When Ag2SrNaAs2 (P-3m1, trigonal) is calculated with r2SCAN, the magnetic moment per atom is 0.00 μB/atom.
When GaBe2Ru (Fm-3m, cubic) is calculated with r2SCAN, the magnetic moment per atom is 0.00 μB/atom.